Simulation summary

Al1 N1 Y3 (Cmcm) by vdW-DF3-opt2 (remark: doubtful: it includes the strain energy of another functional's geometry) => enthalpy of formation -1.0 eV/atom
(001)-oriented CuMoO$_4$-III surface, 17.4 Å film by PET-OMat-S (machine-learned potential) (remark: not the ground state) => surface energy 0.3 J/m²